DFT results

| formula | system | theory | remark | result |
|---|---|---|---|---|
| p(2×1)-O/Mo(110) (0.5 ML, threefold hollow) | surface Mo atom (bonded to H, O and 10 Mo, and to S of the adsorbate; 1.1 Å below the adsorbate-free surface's top heavy atom) beside reacted BuSH (split into C4H9S (on Mo) and H (on Mo)), coverage 0.89 per nm² | r2SCAN on r2SCAN+rVV10 geometries | other products may be lower | Bader charge of Mo (ground state) 0.66 e; Bader charge of Mo (with the core hole, counting its charge) 0.19 e |
| amorphous 2:1:3 indium-gallium-zinc oxide | O vacancy holding one H (charge 0; as H on metal; the missing O was bonded to 3 In and 1 Zn; nearest metals In at 2.0 Å, In at 2.1 Å, Zn at 2.4 Å, Zn at 3.2 Å and Zn at 3.2 Å) | HSE06 on r2SCAN geometries | not checked against measurements; a learned potential made the glass; it may ionize in a larger cell; this form is never the stable one in HSE06 | standard deviation of the whole ESR pattern from In, Ga and H hyperfine splittings 342.1 mT; standard deviation of the whole ESR pattern from In, Ga and H hyperfine splittings (without the nucleus that adds most) 17.4 mT; participation ratio of the spin (as a share of a cell of about 160 atoms) 0.050 |
| orthorhombic (Pca2_1) Hf0.5Zr0.5O2(111) ferroelectric capacitor with Ru(0001) electrodes at zero bias | 6 cation planes thick, ordered alloy, hcp Ru strained to fit the film, abrupt single-domain model, polarization counted from cubic fluorite, polarized from bottom to top, with one O vacancy just under cation plane 2 from the bottom (by its place in the cubic fluorite), on a site that is fourfold in the bulk, one per 45 Å², neutral cell, planes counted from the interface that the polarization points away from | r2SCAN+rVV10 | not checked against measurements | defect-induced band shift relative to the Fermi level in cation plane 1 -0.26 eV; defect-induced band shift relative to the Fermi level in cation plane 2 -0.81 eV; defect-induced band shift relative to the Fermi level in cation plane 3 -0.70 eV; defect-induced band shift relative to the Fermi level in cation plane 4 -0.47 eV; defect-induced band shift relative to the Fermi level in cation plane 5 -0.24 eV; defect-induced band shift relative to the Fermi level in cation plane 6 -0.05 eV |
| Al–Cl bond cleavage (Al(CH3CH(CH2)CH3)3Cl* → Al(CH3CH(CH2)CH3)3* + Cl*) on the Al/Ir termination of IrAl(110) | - | rev-vdW-DF2 | this method missed its lab check; a bond is so stretched that an adsorbate may be little more than its pieces; the barrier may be far too high, as the path may not begin at the reactant's lowest pose; only an estimate, as no saddle converged | activation barrier from the adsorbed reactant 0.70 eV |
| otherwise bromine-terminated Si(001) 2x1 surface | reaction SiH4(g) → SiH3* + H* (dissociative adsorption) at the two atoms of one dimer (bare Si and bare Si), 2.36 nm² cell | HSE06-D3(BJ)//r2SCAN+rVV10 with a CCSD(T) cluster correction | not checked against measurements | adsorption energy before reaction (negative if bound) -0.54 eV; reaction energy (from the separated reactants to the product) -2.38 eV |
| interstitial H in amorphous In-Ga oxide (In:Ga = 1:2) | - | r2SCAN meta-GGA | a learned potential made the glass; probably too shallow; leaves out levels buried in the valence band | standard deviation over sites of the filled Kohn-Sham level of H (charge -1) 0.15 eV |
| gas-phase reaction Ru(EtCp)2 + Si(NH2)4 → Ru(NHSi(NH2)3)(EtCp) + EtCpH | second reactant: a molecular model of an amino group; surface modeled: silicon nitride; EtCpH: 1-ethylcyclopentadiene | ωB97X-D3(BJ) | - | H-C distance (new bond in the second product) 1.11 Å; H-C Mayer bond order (new bond in the second product) 0.92 |
| Ti-doped polar orthorhombic ZrO2 (Pca2₁) with Ti on 6.25% of cation sites | (111) film at 0% biaxial strain, one quasi-random Zr30Ti2O64 cell, single domain, axis 1 the long one and 3 along the polarization as counted from fluorite | DFT-LDA | not checked against measurements | elastic constant C44 85 GPa; elastic constant C55 89 GPa; elastic constant C66 128 GPa |